Simulation summary

Within PBE, Cs2IBr in P4/mmm (remark: doubtful: it includes the strain energy of another functional's geometry) is found to have a ΔH$_{mix}$ relative to CsI (Fm-3m) and CsBr (Fm-3m) of 13.08 meV per atom.